formula  case  functional  remark  result
amorphous SiO2 slab with an areal density of 4.1 OH per nm²  etch step (*O)2SiF(OH) + HF(g) + HF(g) → (*O)SiF2(OH) + *OH + HF(g) (HF breaking the Si-O back bond, with a second HF as the proton's relay), Si site with initial d(Si–F) = 1.59 Å and d(Si–O) = 1.59, 1.61, 1.63 Å, 1.45 nm² supercell  RPBE//r2SCAN+rVV10  not checked against measurements; a better way to the gas may need less; one patch of a glass that a learned potential made; one site of one small amorphous model; the reference surface relaxed to a lower form; the surface is metastable, as it has a lower form  desorption energy of the volatile product 0.35 eV
Cl/Si(001)-(2×1)  reaction Ge2H6(g) + Cl* → GeH3* + GeH3Cl(g) (exchange with a surface group; the two bonds swap partners) at a surface Si atom, in-plane supercell area 2.36 nm²  HSE06-D3(BJ)//r2SCAN+rVV10  not checked against measurements; includes a rearrangement after desorption; other bonds change too; the product isn't quite the equation's  desorption energy of the gas-phase product -0.09 eV
β-Si3N4(0001), surface coverage 6.0 NH2 nm⁻² and 6.0 NH nm⁻²  reaction N-H* + Hf(NEtMe)4 → N-Hf(NEtMe)3* + HNEtMe (first ligand exchange), in-plane supercell area 1.50 nm²  rev-vdW-DF2//r2SCAN+rVV10  not checked against measurements; includes a rearrangement after desorption  desorption energy of the gas-phase product -0.24 eV
aminated monoclinic HfO2(001) surface carrying 3.8 μ-NH2 and 3.8 μ-OH groups per nm²  etch step *Hf + *NH2 + HF(g) → *Hf-F + NH3(g) (HF turning NH2 into NH3), 1.06 nm² slab cell  RPBE//r2SCAN+rVV10  not checked against measurements; a better way to the gas may need less; the surface is metastable, as it has a lower form  desorption energy of the volatile product 0.34 eV